Zr₂CuAs₂ in P6₃/mmc; r²SCAN; bulk modulus B: 132 GPa